Computed values

Crystal & Case & Method & Remark & Long-range migration barrier from the lowest-energy site, charge state +1 [eV] \\
\hline
interstitial H in amorphous In2O3 & mean over samples & DD-PBE0 & a learned potential made the glass; the activation energy is too high, to judge by measurements & 1.35 \\
interstitial H in amorphous Ga-Zn-O with an Ga/Zn atomic ratio of 2/1 & 168-atom cell, configuration 1 & hybrid DFT (HSE06) & a learned potential made the glass; the activation energy is too high, to judge by measurements & 1.37 \\